1. (001) facet of CuCl2, reaction Cu* + Cl* + CH3SH(g) → Cu(SCH3)* + HCl(g) at a top Cu atom (originally bonded to 4 Cl), surface area of 1.67 nm² per cell: r2SCAN+rVV10 (remark: not checked against measurements; a lower magnetic state may exist) ligand uptake energy (negative = exothermic) -0.27 eV